First-principles data

formula & system & method & remark & change in atomic-sphere s occupancy Δns (same atom, with the defect minus without) \\
\hline
amorphous In-Zn mixed oxide with a molar In-to-Zn ratio of 1:1 & In atom (with a share of the trapped electrons; neighbours O at 2.09, 2.38, 2.38, 2.39 and 2.48 Å; nearest metal Zn at 2.75 Å; 2.98 Å from the defect) at interstitial H (charge -1; as a hydroxyl; nearest metals Zn at 2.4 Å, Zn at 2.5 Å, Zn at 2.8 Å, Zn at 2.8 Å and Zn at 2.8 Å) & r2SCAN & a learned potential made the glass; it may ionize in a larger cell; metals trap two of the electrons, and in HSE06 such forms are almost never as stable as charge +1 & 0.15 \\
In-Ga-Zn oxide (amorphous, 3:2:1 metal atomic ratio) & Ga atom (with a share of the trapped electrons; neighbours O at 1.85, 1.90 and 1.91 Å; nearest metal Ga at 2.38 Å; 1.56 Å from the defect) at an O vacancy holding one H (charge -1; as H on metal; the missing O was bonded to 2 In and 2 Ga; nearest metals Ga at 1.6 Å, Ga at 1.7 Å, In at 2.5 Å, In at 2.9 Å and In at 3.5 Å) & r2SCAN & a learned potential made the glass; metals trap two of the electrons, and in HSE06 such forms are almost never as stable as charge +1; includes a lasting rearrangement of the glass & 0.09 \\
In-Ga-Zn oxide (amorphous, 5:1:3 metal atomic ratio) & Ga atom (with a share of the trapped electrons; neighbours O at 1.84, 1.92 and 1.98 Å; nearest metal In at 2.86 Å; 1.84 Å from the defect) at an O vacancy holding one H (charge -1; as H on metal; the missing O was bonded to 2 In, 1 Ga and 1 Zn; nearest metals Ga at 1.8 Å, In at 2.1 Å, In at 2.2 Å, Zn at 2.2 Å and In at 3.5 Å) & r2SCAN & a learned potential made the glass; it may ionize in a larger cell; metals trap two of the electrons, and in HSE06 such forms are almost never as stable as charge +1 & 0.09 \\